DFT results

Calculations on BiCdVO₅ (space group #33) with r²SCAN yield an average electron effective mass of 2.80 m_e.

With r²SCAN, we obtain for MgPd₅Zn₆ (space group #71) an average volume per atom of 14.3 A^3/atom.

Calculations on CuNiSbS₄ (space group #74) with r²SCAN yield a maximum local spin magnetic moment μ_spin within a sphere of 1.35 μB and an energy by which the best altermagnetic configuration is favored over the best non-altermagnetic one of -31 meV per magnetic atom.

With r²SCAN, we obtain for La₃Zn₃Al (space group #12) a K0 of 48 GPa.